First-principles data

Compound & Case & Method & Remark & E_segr vs the same defect in bulk MoSi2 (<0 = bound) [eV] \\
\hline
diffusion of the Mo vacancy along the coincidence interface of tetragonal MoSi2(110) with β-Si3N4(0001) & 3:1 supercell match, relative rotation 29.9°, with the strain (3.1% and 2.8%) applied to Si3N4 & RPBE & the same calculation in r2SCAN missed its lab check; an idealized interface & -1.83 \\